Simulation summary

| Crystal | Case | Theory | Remark | Result |
|---|---|---|---|---|
| α-cristobalite SiO2(101) with 4.9 F per nm² | ligand transfer F* + In(CH3)3 → CH3* + InF(CH3)2, which hands CH3 to a top Si atom (originally bonded to 3 O and 1 F), 1.63 nm² cell | transition-state theory on RPBE//r²SCAN+rVV10 | r2SCAN+rVV10 missed its lab check on barriers | base-10 logarithm of the forward rate per unoccupied site in s⁻¹, from the gas at 1 Torr, 150 °C -19.4; base-10 logarithm of the forward rate per unoccupied site in s⁻¹, from the gas at 1 Torr, 250 °C -15.9; base-10 logarithm of the forward rate per unoccupied site in s⁻¹, from the gas at 1 Torr, 350 °C -13.4 |
| the reaction Al(CH3CH(CH2)CH3)2Br* → Al(CH3CH(CH2)CH3)Br* + CH3CH(CH2)CH3* on Al-terminated γ-TiAl(110) | - | harmonic transition-state theory on r²SCAN+rVV10//rev-vdW-DF2 | the same calculation in rev-vdW-DF2 missed its lab check on barriers; the slab's lower magnetic state isn't used | 200 °C forward rate constant, log10(k/s⁻¹) 11.9; 300 °C forward rate constant, log10(k/s⁻¹) 12.1; 400 °C forward rate constant, log10(k/s⁻¹) 12.2; lg(k_rev/s⁻¹) at 300 °C, site-normalised, unit coverages 10.5; log10 of the reaction probability per incident gas molecule at 300 °C 0.0 |
| V_O–F complex near the a-Al2O3/a-InGaZnO4 interface | 5.1 Å into the amorphous Al2O3 from interface 2 | DFT-HSE06 | one site in one model; shallow levels aren't counted | equilibrium charge state over the entire bandgap of amorphous InGaZnO4 1 e |
| Gd-doped polar orthorhombic Hf0.5Zr0.5O2 (Pca2₁) with Gd on 6.25% of cation sites and charge-compensating vacancies on 1.56% of O sites | stress-free, one quasi-random Hf15Zr15Gd2O63 cell, uniform polarization reversal with oxygen crossing the cation planes, through Pbcm | DFT (LDA) | the same calculation in r2SCAN+rVV10 missed its lab check; real films switch at far lower fields | forward intrinsic coercive field (maximum-slope estimate from the switching path) 17.8 MV/cm; intrinsic E_c from the steepest slope of the path (backward) 16.6 MV/cm |
| mono-H-terminated Si(100)-(2×1) (one H bonded to each dimer atom) | etch step (*Si)2(*SiH)SiH + H2O(g) → (*Si)2SiH(OH) + *SiH2 (H2O breaking the Si-Si dimer bond), 1.18 nm² cell | r²SCAN+rVV10 | - | d(Si–O) of the new bond in the product 1.65 Å; d(Si–H) of the new bond in the product 1.48 Å |
| gas-phase reaction ZnMeEt → ZnMe + Et | - | r²SCAN-D4//PBE0-D3(BJ) | the same calculation in ωB97M-V missed its lab check | BDE_298 257.9 kJ/mol |
| an adatom of Na on free-standing monolayer 2H-WSe2 | - | dielectric-dependent range-separated hybrid r²SCAN | a charge is only barely stable | equilibrium charge state at midgap 1 e; q_max (stable charge states) 1 e; minimum stable charge state -1 e |
| scandium and niobium co-doped o-HfO2 (Pbcn), dopant contents 6.25% Sc and 6.25% Nb of cation sites | stress-free, one quasi-random Hf28Sc2Nb2O64 cell | DFT-r2SCAN | not checked against measurements | smallest of the three pseudocubic lattice parameters 4.893 Å; intermediate pseudocubic lattice parameter 5.211 Å; long-axis lattice parameter of the pseudocubic cell 5.734 Å |
| an adlayer of OH on Al/Sc-terminated Al3Sc(111) | 1.16 nm² cell | r²SCAN+rVV10//rev-vdW-DF2 | not checked against measurements; the surface itself rearranges | average formation energy per adsorbate at a coverage of 14.6 nm⁻², relative to gas-phase H2O and H2 -1.45 eV |
| gaseous TiCpF2 | name: (cyclopentadienyl)difluorotitanium | binary-encounter-Bethe (BEB) theory on Hartree-Fock orbitals with an ωB97M-V threshold | not checked against measurements; Hartree-Fock's electronic state may differ from DFT's | maximum total EI cross section 15.0 Å²; electron energy at which the ionization cross section peaks 86 eV |
| bare a-HfO2 | reaction Hf* + TiF4(g) → [1 Ti in Hf's place]* + HfF4(g) at a top Hf atom (originally bonded to 5 O), 1.19 nm² cell | HSE06-D3(BJ)//r²SCAN+rVV10 | not checked against measurements; one patch of a glass that a learned potential made | reaction energy of the conversion 0.50 eV |
| acid dissociation [Te(OH)3(H2O)2]⁺(aq) ⇌ [TeO(OH)2(H2O)](aq) + H2O + H⁺(aq) | - | DLPNO-CCSD(T)/CBS//B3LYP-D4 plus ωB97M-V/SMD solvation with no outer waters and a literature proton hydration energy | the same calculation in ωB97M-V/SMD missed its lab check; the method's mean absolute error on like measurements is 4.4 log units | negative base-10 logarithm of the acid dissociation constant at 25 °C -0.8 |
| Cu2O(100) with a bridging OH density of 5.6 nm⁻², as a model of the native oxide on Cu | MoCl5 adsorbed on a full inhibitor layer of aniline (bound by aniline + OH* → C6H6N* + H2O; 4.2 per nm²), 1.43 nm² cell | r²SCAN+rVV10 | the adsorbed precursor is ionized, so this holds only at about one per cell | shortest distance from the molecule's Cl to an inhibitor's H 2.72 Å; precursor Mo height above the top non-hydrogen atom of the undisturbed layer 2.3 Å; Bader net charge of the adsorbate -0.52 e |
| isolated neutral Sb–La atom pair | lowest electronic state found, spin-unrestricted | scalar-relativistic r²SCAN | - | ⟨S²⟩(R = 1.4 Å) 2.01; ⟨S²⟩(R = 1.5 Å) 2.01; ⟨S²⟩(R = 1.6 Å) 2.01; ⟨S²⟩(R = 1.8 Å) 2.01; ⟨S²⟩(R = 2 Å) 2.01; ⟨S²⟩(R = 2.2 Å) 0.00 |
| gas-phase reaction SiH2Br2 + NH3 → SiH2Br(NH2) + HBr | - | transition-state theory on PBE0-D3(BJ) | not checked against measurements; the saddle lies below the separated products; the barrier from the reactants' complex may be much higher | common logarithm of the pseudo-unimolecular rate constant in s⁻¹ at 200 °C with the co-reactant at 100 Pa 0.6; common logarithm of the pseudo-unimolecular rate constant in s⁻¹ at 300 °C with the co-reactant at 100 Pa 0.9; common logarithm of the pseudo-unimolecular rate constant in s⁻¹ at 400 °C with the co-reactant at 100 Pa 1.1 |
| Nb(110) with its terrace covered by 7.3 F per nm² | etch step *NbF2 + *F → NbF3(g) (the Nb is an adatom, and takes F from the terrace), 1.23 nm² cell | RPBE//r²SCAN+rVV10 | not checked against measurements; the open-shell product is less sure | reaction energy with the separated products as the final state 2.38 eV; E_des of the gaseous product 1.77 eV |